First-principles data

r2SCAN run on Re in P63/mmc, free-standing 4.02 nm thick (0001) film, 18 atomic layers (remark: this method missed its lab check on elements' work functions) finished: work function = 4.96 eV
r²SCAN on r²SCAN+rVV10 geometries run on fluorinated (001)-oriented m-HfO₂ slab with 7.6 bridge-bonded F atoms per nm², Cl atom (bonded to Al, and to Hf of the surface; one of 2 alike) of intact adsorbed AlCl3, adsorbed at an areal density of 0.95/nm² (remark: one of several forms of this termination; the surface is metastable, as it has a lower form) finished: Bader charge on Cl in the ground state = -0.77 e, QTAIM charge of Cl in the presence of the core hole, including the hole's charge = 0.02 e, ΔN_Bader of the adsorbate (core-hole state minus ground state, overestimates charge transfer) = 0.13, full span of initial-state Cl 2p3/2 XPS shifts within the set of like atoms (highest − lowest) = 0.26 eV